the aqueous complexation reaction [Ga(H₂O)₆]³⁺ + NO₂⁻ = [Ga(NO₂)(H₂O)₅]²⁺ + H₂O (ligand, in any protonation state: nitrite) was studied in ωB97M-V/SMD//B3LYP-D4 with 12 explicit outer waters (remark: this method missed its lab check; the method's mean absolute error on like measurements is 1.8 log units), where its common logarithm of the equilibrium binding constant at 25 °C equals 2.6 and its standard molar Gibbs energy of reaction at 25 °C equals -14.9 kJ/mol.

ligand substitution in aqueous medium according to [Pb(HO₂)(H₂O)₄]⁺ + HO₂⁻ → [Pb(HO₂)(H₂O₂)(OH)] + 3 H₂O (ligand, in any protonation state: peroxide) was studied in ωB97M-V/SMD//B3LYP-D4 with no outer waters (remark: this method missed its lab check; the method's mean absolute error on like measurements is 8.1 log units), where its common logarithm of the equilibrium binding constant at 25 °C equals 11.7 and its standard molar Gibbs energy of reaction at 25 °C equals -66.5 kJ/mol.

Within ωB97M-V/SMD//B3LYP-D4 with no outer waters, the aqueous complexation reaction [In(H₂O)₆]³⁺ + C₇H₅N₂⁻ = [In(C₇H₆N₂)(OH)(H₂O)₄]²⁺ + H₂O (ligand, in any protonation state: benzimidazole) (remark: this method missed its lab check; the method's mean absolute error on like measurements is 8.1 log units) is found to have a common logarithm of the equilibrium binding constant at 25 °C of 20.7 and a standard molar Gibbs energy of reaction at 25 °C of -118.4 kJ/mol.

Within ωB97M-V/C-PCM//B3LYP-D4 with no outer waters, [Ir(NH₃)(H₂O)₅]³⁺(aq) + NH₃(aq) ⇌ [Ir(NH₃)₂(H₂O)₄]³⁺(aq) + H₂O (remark: the same calculation in ωB97M-V/SMD missed its lab check) is found to have a common logarithm of the equilibrium binding constant at 25 °C of 15.9.